Compound	Symmetry	System	Theory	Result
SrCaCd2O4	I4/mmm, No. 139	in the SrCaCu2O4 lattice	AM05	density of states within about 0.2 eV of the Fermi level 0.136 states/eV per atom
AgCu	R-3m, No. 166	uniaxial strain ε = +0.75% along [0001]	vdW-DF-cx	density of states within about 0.2 eV of the Fermi level 0.284 states/eV per atom; mean Fermi velocity 12.28 10⁵ m/s; energy relative to the unstrained cell 0.436 meV/atom; uniaxial stress, positive in tension 1.339 GPa
Zr2CoNi	Amm2	-1% uniaxial strain along [001]	TPSS	density of states within about 0.2 eV of the Fermi level 0.852 states/eV per atom; mean Fermi velocity 2.991 10⁵ m/s
CrTa2NbN4	R3m	-	r2SCAN	density of states within about 0.2 eV of the Fermi level 0.382 states/eV per atom; spin polarisation near the Fermi level 4.43 %; largest spin moment on one atom 2.754 μB
Mo2Co5Rh	Amm2	+3% biaxial strain in the (010) plane	HSE03	density of states within about 0.2 eV of the Fermi level 0.522 states/eV per atom; spin polarisation near the Fermi level 20.80 %; largest spin moment on one atom 1.874 μB
LaYSbP	R3m, No. 160	-	optB88-vdW	density of states within about 0.2 eV of the Fermi level 0.166 states/eV per atom; mean Fermi velocity 5.836 10⁵ m/s
As4SSe5	C2/m, No. 12	-	mTASK	density of states within about 0.2 eV of the Fermi level 0.089 states/eV per atom
TaPd6Sb	P4/mmm	-	r2SCAN	density of states within about 0.2 eV of the Fermi level 0.561 states/eV per atom; shear modulus (Hill average) 59.57 GPa; Young's modulus (Hill average) 160.9 GPa; elastic constant C11 257.6 GPa; elastic constant C12 151.0 GPa; elastic constant C13 141.9 GPa
NiAuPd3Ga	P-6m2, No. 187	-	LAK	density of states within about 0.2 eV of the Fermi level 0.430 states/eV per atom
WPt7	I4/mmm, No. 139	-	SCAN	density of states within about 0.2 eV of the Fermi level 1.010 states/eV per atom
LaNiSn2	Cmcm, No. 63	-	r2SCAN	density of states within about 0.2 eV of the Fermi level 0.448 states/eV per atom
BaSrRhSi	R3m, No. 160	-	r²SCAN-L	density of states within about 0.2 eV of the Fermi level 0.974 states/eV per atom